Simulation summary

* BaAg2HfSe4 [I222]: r2SCAN+rVV10 bulk modulus 37 GPa
* ordered Ba2.5Ca0.5Au2 [#12]: r2SCAN bulk modulus 20 GPa
* NY [#194]: r2SCAN bulk modulus 137 GPa
* Ba4PtGa3 [Pmm2]: r2SCAN bulk modulus 28 GPa
* PdAu2In6 [Immm]: r2SCAN bulk modulus 78 GPa
* ramsdellite MnO2 [#62]: r2SCAN+U bulk modulus 148 GPa [measured: MnO2 (pyrolusite, P42/mnm): bulk modulus 260 GPa (isothermal)]
* BiCaO5V [#2]: r2SCAN bulk modulus 51 GPa
* B2Sc2Zn [#65]: r2SCAN bulk modulus 119 GPa
* Ga3Ni4Ti [#123]: r2SCAN bulk modulus 179 GPa